- Mo Σ5 (001) twist GB (bcc) with Mg, one solute atom per 0.99 nm²: GGA-PBEsol (remark: only its sign in r2SCAN was checked against measurements) Rice-Wang strengthening energy per solute atom (positive = strengthening, negative = embrittling), solute in its most stable site on either fracture surface -1.98 eV
- fcc Cu Σ7 (321)[1̄11] symmetrical tilt boundary containing C, one solute atom per 0.96 nm²: RPBE (remark: only its sign in r2SCAN was checked against measurements) Δ(2γ_int) per solute atom in the Rice-Wang model, solute in the as-cleaved position (negative = embrittling) 0.16 eV